First-principles data

When SbTeSe3 (#11) (at 6 GPa) is calculated with HSE06, the D(E) averaged from about 0.2 eV below to about 0.2 eV above EF is 0.120 states/eV per atom.
When Sc2ZrTiCo4 (#123) (+3.6% biaxial strain in the (100) plane, other dimensions held) is calculated with BEEF-vdW, the D(E) averaged from about 0.2 eV below to about 0.2 eV above EF is 0.489 states/eV per atom, the electron spin polarization in an energy window around EF is 57.39 % and the maximum atom-resolved spin moment is 1.008 μB.
We ran LDA on B2 CoSi and found that its D(E) averaged from about 0.2 eV below to about 0.2 eV above EF is 1.035 states/eV per atom, its ⟨vF⟩ is 2.405 10⁵ m/s, its electron spin polarization in an energy window around EF is -24.42 % and its maximum atom-resolved spin moment is 0.181 μB.
When Ni5Cu (#187) (+0.75% biaxial strain in the (0001) plane) is calculated with LDA, the D(E) averaged from about 0.2 eV below to about 0.2 eV above EF is 1.686 states/eV per atom, the electron spin polarization in an energy window around EF is -76.73 %, the maximum atom-resolved spin moment is 0.626 μB, the E_MAE (easy axis > 0) is -0.010 meV per atom, the magnetocrystalline anisotropy energy density (positive for an easy axis) is -0.157 MJ/m³ and the orbital part of the moment on the most strongly magnetic element is 0.043 μB.
We ran LDA on YScTi2V2Ir4 (C222) (-1.5% biaxial strain in the (001) plane) and found that its D(E) averaged from about 0.2 eV below to about 0.2 eV above EF is 0.721 states/eV per atom.
We ran r2SCAN+D3(BJ) on Cu6Sn (#166) and found that its D(E) averaged from about 0.2 eV below to about 0.2 eV above EF is 0.280 states/eV per atom.
We ran LDA on Hg2SSe (#59) (remark: doubtful) and found that its D(E) averaged from about 0.2 eV below to about 0.2 eV above EF is 0.473 states/eV per atom.
We ran PBEsol+SOC on NbIrCoAl (#131) and found that its D(E) averaged from about 0.2 eV below to about 0.2 eV above EF is 0.574 states/eV per atom, its maximum atom-resolved spin moment is 1.356 μB and its largest single-atom μ_orb (magnitude) is 0.012 μB.
When Ti2TaS2Se4 (#156) (on the lattice of Ti2VS2Se4) is calculated with LDA, the D(E) averaged from about 0.2 eV below to about 0.2 eV above EF is 0.423 states/eV per atom.
When WRu4NiAl2 (R-3m) is calculated with OFR2, the D(E) averaged from about 0.2 eV below to about 0.2 eV above EF is 0.694 states/eV per atom.
When trigonal BaSi2 (-3% uniaxial strain along [1-100], other dimensions held) is calculated with LDA, the D(E) averaged from about 0.2 eV below to about 0.2 eV above EF is 0.348 states/eV per atom, the ⟨vF⟩ is 6.095 10⁵ m/s, the energy relative to the unstrained structure is 9.167 meV per atom and the uniaxial normal stress (compression negative) is -4.237 GPa.
When Ti4CuNi (#123) is calculated with r2SCAN+rVV10, the D(E) averaged from about 0.2 eV below to about 0.2 eV above EF is 0.623 states/eV per atom.
When La2Cu3Al4Ge (P-4m2) is calculated with r²SCAN, the D(E) averaged from about 0.2 eV below to about 0.2 eV above EF is 0.380 states/eV per atom.
When V4AlB5 (Amm2) (at 4.5 GPa) is calculated with OFR2, the D(E) averaged from about 0.2 eV below to about 0.2 eV above EF is 0.459 states/eV per atom.
When WIrCu4 (#216) is calculated with WC, the D(E) averaged from about 0.2 eV below to about 0.2 eV above EF is 0.603 states/eV per atom.
We ran PBEsol on SrPt2P2 (#139) and found that its D(E) averaged from about 0.2 eV below to about 0.2 eV above EF is 0.383 states/eV per atom.
When CsCd4Bi3 (#123) is calculated with r²SCAN, the D(E) averaged from about 0.2 eV below to about 0.2 eV above EF is 0.112 states/eV per atom.
We ran PBEsol on Sc2Pd3Ag (P4mm) (+1% biaxial strain in the (001) plane) and found that its D(E) averaged from about 0.2 eV below to about 0.2 eV above EF is 0.608 states/eV per atom, its energy relative to the unstrained structure is 1.543 meV per atom and its average in-plane normal stress (+ tensile, − compressive) is 1.548 GPa.
When Co5Fe3 (Cmmm) is calculated with LDA, the D(E) averaged from about 0.2 eV below to about 0.2 eV above EF is 0.991 states/eV per atom, the electron spin polarization in an energy window around EF is -61.32 %, the G_VRH is 79.21 GPa, the aggregate Young's modulus Y (VRH) is 215.3 GPa, the maximum atom-resolved spin moment is 2.571 μB and the E_MAE (easy axis > 0) is 0.004 meV per atom.
When rocksalt HgO (started as rocksalt) is calculated with HSE06, the D(E) averaged from about 0.2 eV below to about 0.2 eV above EF is 0.273 states/eV per atom and the ⟨vF⟩ is 3.115 10⁵ m/s.
We ran PBEsol on RuVCoGa (#216) (on the lattice of RuFeCoGa) and found that its D(E) averaged from about 0.2 eV below to about 0.2 eV above EF is 0.902 states/eV per atom, its ⟨vF⟩ is 1.828 10⁵ m/s, its electron spin polarization in an energy window around EF is 77.35 % and its maximum atom-resolved spin moment is 0.648 μB.
We ran vdW-DF-C09 on CdTa2Mo (#123) (remark: doubtful) and found that its D(E) averaged from about 0.2 eV below to about 0.2 eV above EF is 0.374 states/eV per atom and its ⟨vF⟩ is 3.339 10⁵ m/s.
We ran r2SCAN+SOC on Cu2GeSTe2 (Imm2) and found that its D(E) averaged from about 0.2 eV below to about 0.2 eV above EF is 0.234 states/eV per atom.
When Fe5Zn4Si (#123) is calculated with PBEsol, the D(E) averaged from about 0.2 eV below to about 0.2 eV above EF is 0.778 states/eV per atom, the electron spin polarization in an energy window around EF is -62.54 % and the maximum atom-resolved spin moment is 2.364 μB.
When Y4Rh2Co2BC (#139) (-1.5% uniaxial strain along [001]) is calculated with TM, the D(E) averaged from about 0.2 eV below to about 0.2 eV above EF is 0.568 states/eV per atom, the electron spin polarization in an energy window around EF is -15.35 % and the maximum atom-resolved spin moment is 0.674 μB.
When NbIrCo (#194) is calculated with r²SCAN, the D(E) averaged from about 0.2 eV below to about 0.2 eV above EF is 0.733 states/eV per atom, the G_VRH is 127.0 GPa, the aggregate Young's modulus Y (VRH) is 331.6 GPa, the C11 is 476.5 GPa, the C12 is 233.5 GPa and the C13 is 155.1 GPa.
When RhPd3 (#47) is calculated with vdW-DF-cx (remark: doubtful), the D(E) averaged from about 0.2 eV below to about 0.2 eV above EF is 1.911 states/eV per atom and the maximum atom-resolved spin moment is 0.354 μB.
When La6In2GaGe (#22) is calculated with rMS-RPBEl, the D(E) averaged from about 0.2 eV below to about 0.2 eV above EF is 0.762 states/eV per atom.
When W3CoNi4 (#123) (on the lattice of Fe3CoNi4) is calculated with LDA, the D(E) averaged from about 0.2 eV below to about 0.2 eV above EF is 0.999 states/eV per atom, the electron spin polarization in an energy window around EF is -36.75 % and the maximum atom-resolved spin moment is 1.333 μB.
We ran r²SCAN on Mg4RhCd2Ag (#166) and found that its D(E) averaged from about 0.2 eV below to about 0.2 eV above EF is 0.325 states/eV per atom.
When CaLuSeS (#99) is calculated with PBEsol, the D(E) averaged from about 0.2 eV below to about 0.2 eV above EF is 0.270 states/eV per atom, the G_VRH is 49.30 GPa, the aggregate Young's modulus Y (VRH) is 122.3 GPa, the C11 is 137.2 GPa, the C12 is 78.30 GPa and the C13 is 19.17 GPa.
When VCuAl (#129) (-1.5% biaxial strain in the (100) plane, other dimensions held) is calculated with r²SCAN, the D(E) averaged from about 0.2 eV below to about 0.2 eV above EF is 0.496 states/eV per atom and the average in-plane normal stress (+ tensile, − compressive) is -5.467 GPa.